Computed values

r2SCAN+D4 with independent particles and HSE06's gap predicts that (PCl4)(SeCl5) (space group P4/nmm) has a spread of the absorption onset energy E_onset between polarisations of 0.04 eV. DD-r2SCANH with spin-orbit coupling gives PbSiO4 (space group I41/amd) a calculated band gap Eg of 2.64 eV. DD-r2SCANH with spin-orbit coupling gives Ca4Hg3Zn4F18 (space group P-1) an energy by which the lowest direct gap exceeds the band gap with the DD-r2SCANH functional of 0.36 eV. r2SCAN predicts that CaMnPtGe2 (space group P4/nmm) has a formation enthalpy of -0.67 eV/atom. LDA gives ZrRuRhCu (space group F-43m) a calculated band gap Eg of 0.00 eV. r2SCAN gives Li4SrP2 (space group P63/mmc) a formation enthalpy of -0.94 eV/atom. HSE06 gives MgInBr3 (space group R-3) a calculated band gap Eg of 3.44 eV. r2SCAN+rVV10 predicts that K3Cu3Sb2 (space group I-43m) has a formation enthalpy of -0.12 eV/atom. HSE06 predicts that KYO2 (space group P63/mmc) has a calculated band gap Eg of 5.71 eV. r2SCAN predicts that Th2CoIrSi2 (space group Cm) has a formation enthalpy of -0.85 eV/atom. r2SCAN gives K2CoTlH6 (space group Fm-3m) a cell volume per atom of 13.1 Å3/atom. r2SCAN with independent particles and HSE06's gap, where absorption reaches 1 per μm predicts that Hg6TaTe4F9 (space group R3) has an optical absorption edge taken at α = 1 μm⁻¹ of 3.80 eV. AMSET (r2SCAN's bands fitted to HSE06's, with spin-orbit coupling) predicts that α-palladous chloride (space group Pnnm) has a Seebeck coefficient calculated with AMSET at room temperature and a hole concentration of 10¹⁹ cm⁻³ of 445 μV/K, a p-type conductivity at p = 10¹⁹ cm⁻³ and 300 K (AMSET) of 15 S/cm, a hole mobility μh at room temperature along the second-highest-mobility axis (AMSET) of 13 cm2/V·s, a 1/τ_POP (holes, pure crystal, 300 K) of 60.6 per ps and a polar optical phonon (POP) fraction of intrinsic hole scattering at room temperature of 94 %. r2SCAN predicts that tetraphosphorus nonaoxide (space group Pm) has a cell volume per atom of 12.3 Å3/atom. r2SCAN+rVV10 predicts that CsBOS (space group R3m) has a lowest Γ-point optical vibrational wavenumber of 32 1/cm and a highest zone-centre vibrational frequency including the LO shift of 1284 1/cm. r2SCAN predicts that PtAlSi (space group F-43m) has a calculated band gap Eg of 0.00 eV. r2SCAN+U gives Ni2ScSbO6 (space group R3) a volumetric mass density of 5.81 g cm⁻³ and an E_hull (compound itself excluded from the hull) of -1 meV/atom. r2SCAN+rVV10 gives Sn6TaOF15 (space group Cc) a static dielectric constant κ of 20.9. Experimentally, GaF3 (R-3c) has a density of 4.47 g/cm³ (298 K) and a cohesive energy of 4.35 eV per atom (heats of formation). r2SCAN predicts that GaF3 (space group R-3c) has a volumetric mass density of 4.56 g cm⁻³, an E_hull (compound itself excluded from the hull) of -1028 meV/atom and a cohesive energy per atom of 4.27 eV/atom. r2SCAN+rVV10 predicts that sodium sulfhydrate (space group P4mm) has a calculated band gap Eg of 2.73 eV. PBEsol, for the best-conducting or the mean polarisation predicts that Pd5HgIn4 (space group R-3m) (wavelength: 800, thickness: 10) has an energy of the first plasmon for the polarisation of highest conductivity or averaged over polarisations of 11.02 eV. r2SCAN gives Sc2PtAu (space group Fm-3m) a magnetic moment of 0.00 μ_B/atom. r2SCAN gives Nb2ReRu (space group Fm-3m) a magnetic moment of 0.00 μ_B/atom. r2SCAN predicts that Nb2N3 (space group R-3c) has a calculated band gap Eg of 0.00 eV. r2SCAN+rVV10 gives LiInI (space group P-1) a volumetric mass density of 4.83 g cm⁻³, a cohesive energy per atom of 2.73 eV/atom and an electronic density of states at the Fermi level N(EF) of 0.20 per eV per atom. r2SCAN predicts that BaCu2Zn3 (space group P6/mmm) has a cell volume per atom of 18.5 Å3/atom. r2SCAN predicts that scandium monohydride (space group P-3m1) has a r2SCAN resistivity of a square wire of width 8 nm at room temperature of 34.8 micro-ohm cm. r2SCAN predicts that RbBiO2 (space group R-3m) has an ion-clamped dielectric constant (r²SCAN) of 5.02. PBEsol predicts that Nb4TcSb (space group P3m1) has a formation enthalpy of -0.14 eV/atom. r2SCAN+rVV10 gives Ba6N3HBr2 (space group P-3m1) a volumetric mass density of 5.26 g cm⁻³, an E_hull (compound itself excluded from the hull) of 9 meV/atom and a cohesive energy per atom of 3.99 eV/atom. HSE06 predicts that SrMnSbF (space group P4/nmm) has a calculated band gap Eg of 1.46 eV. PBEsol gives Pd2PtH2 (space group R3m) a cell volume per atom of 10.0 Å3/atom.